Computed values

rhombohedral AlF3(0001) covered by hexagonal ScTe(10-10) was studied in r2SCAN+rVV10, where its shortest interatomic distance across the interface equals 2.17 Å and its interface dipole potential step ΔV equals -1.31 eV.

Pbam Y4C5(100) on P21/m MoTe2(001) was studied in r2SCAN+rVV10, where its interface separation energy equals 1.17 J/m^2, its shortest interatomic distance across the interface equals 2.96 Å and its contact potential difference Φ(Y4C5) − Φ(MoTe2) equals -1.28 eV.

tetragonal ScVO4(101) on a cubic GaAs(110) substrate was studied in r2SCAN+rVV10 with HSE06 band edges, where its valence band offset E_v(ScVO4) − E_v(GaAs) equals -3.59 eV and its conduction band offset E_c(ScVO4) − E_c(GaAs) equals -0.75 eV.

Within r2SCAN+rVV10 with HSE06 band edges, rhombohedral B6P(10-11) on a tetragonal AlInAs2(112) [zincblende (110)] substrate is found to have a valence band offset E_v(B6P) − E_v(AlInAs2) of -0.66 eV and a conduction band offset E_c(B6P) − E_c(AlInAs2) of 1.15 eV.

orthorhombic HfSi2(010) covered by orthorhombic TaIrTe4(001) was studied in r2SCAN+rVV10, where its interface separation energy equals 1.07 J/m^2, its shortest interatomic distance across the interface equals 2.76 Å and its contact potential difference Φ(TaIrTe4) − Φ(HfSi2) equals 0.17 eV.

the ZnS1−xTex (x = 0.5625)/Hg0.6875Mg0.3125S0.9375Se0.0625 heterojunction, pseudomorphic on InP(110) was studied in HSE06 + spin-orbit coupling, where its conduction band offset E_c(Hg0.6875Mg0.3125S0.9375Se0.0625) − E_c(ZnS0.4375Te0.5625) equals -1.233 eV, its valence band offset E_v(ZnS0.4375Te0.5625) − E_v(Hg0.6875Mg0.3125S0.9375Se0.0625) equals 0.689 eV, its computed bandgap of ZnS0.4375Te0.5625 equals 1.800 eV and its computed bandgap of Hg0.6875Mg0.3125S0.9375Se0.0625 equals 1.257 eV.

Within r²SCAN, largely disordered Ti3Sc on amorphous Al2O3 with 2 O/nm² between them (remark: a learned potential made the glass; this method failed its lab check) is found to have an effective work function of 3.398 eV.

Within r2SCAN+rVV10 with HSE06 band edges, Fd-3m TiW(110) [bcc (110)] on C2/m SrBi2O4(100) (remark: this method failed a lab check: a barrier's change between two metals on one substrate) is found to have an electron Schottky barrier of 0.10 eV and a hole Schottky barrier of 3.43 eV.